Simulation summary

## SbCl3F2 (I-4)
r²SCAN+D4 results
hole density-of-states effective mass: 14.11 m_0
separation ΔE between the top valence band and the next lower band at the hole band edge: 0.13 eV
smallest separation ΔE_min to the next band for near-edge hole states: 0.03 eV
magnitude of the exchange splitting of the valence band edge: 0.00 eV

## Zr8O3N2 (#12)
r²SCAN results
phonon-limited resistivity at room temperature along the most conductive direction (r2SCAN): 83.70 uOhm cm

## Gd3CuO6 (Cmmm)
HSE06, on the structure from r²SCAN+U results
high-frequency dielectric constant ε_∞: 4.62

## Zr2O(PO4)2 (zirconium oxide phosphate) (#64)
the Bethe-Salpeter equation for an X-ray absorption spectrum (on r²SCAN's bands) results
BSE-calculated cross-section σ at the first peak of the phosphorus K-edge NEXAFS spectrum: 0.28 Mb